First-principles data

Crystal & Space group & Functional & Remark & Formation energy from the elements [eV/atom] & expt. \\
\hline
MnPSe3 & R-3 & PBE & - & -0.27 & - \\
rocksalt CdO & - & vdW-DF2 & - & -1.20 & formation enthalpy = -258.2 kJ/mol (monteponite) \\
iridium oxide IrO$_{2}$ & P4$_{2}$/mnm & PBE+D3 & - & -0.79 & formation enthalpy = -57.7 kcal/mol (TiO2 type, 298 K) \\
BaO$_{8}$SeV$_{2}$ & Pnma & rev-vdW-DF2 & - & -2.28 & - \\
spinel Co$_{3}$S$_{4}$ & - & r²SCAN & - & -0.54 & formation enthalpy = -359 kJ/mol (cubic, 298 K) \\
Cs2HgSe2 & Pbam & PBE & - & -0.90 & - \\
rocksalt CaSe & Fm-3m & MS2 & - & -2.16 & formation enthalpy = -88 kcal/mol (298 K) \\
CdGe$_{2}$Na$_{2}$Se$_{6}$ & Cc & BLYP & it relaxed far from the starting structure & -0.64 & - \\